Ir(111), with a quarter layer of O in fcc hollows (2×2), surface Ir atom (bonded to O and 9 Ir, and to O of the adsorbate; 1.1 Å below the adsorbate-free surface's top heavy atom) beside intact adsorbed RuO4, coverage 0.98 per nm²
functional: RPBE ΔSCF on r2SCAN+rVV10 geometries
remark: its lab check passed, but had no case like this; a bond of the surface opens
Ir 4f7/2 core-level binding energy relative to E$_F$ (calibrated against one experimental peak): 61.03 eV
Ir 4f7/2 core-level shift with respect to the substrate line: 0.23 eV